DFT results

When Zr₂P₂Te (Immm) is calculated with PET-OMat-S (machine-learned potential), the bulk modulus is 58 GPa.
We ran PET-OMat-S (machine-learned potential) on Hf₃V₅Zn₂ (Amm2) and found that its bulk modulus is 113 GPa.